Formula & System & Functional & Remark & min. Si-Si bond distance [Å] & Maximum bond distance r_max(Si–Si) [Å] & Surface–adsorbate Si–I bond length [Å] \\
\hline
Cl-terminated Si(100)-(2×1) (one Cl per dimer atom) & surface Si atom (bonded to 3 Si, and to I of the adsorbate; 1.9 Å below the adsorbate-free surface's top heavy atom) beside reacted TiI4 (split into ClI3Ti (with Cl from the slab, with no bond to the surface) and I (on Si)), coverage = 0.85/nm2 & r2SCAN+rVV10 & other products may be lower & 2.36 & 2.42 & 2.45 \\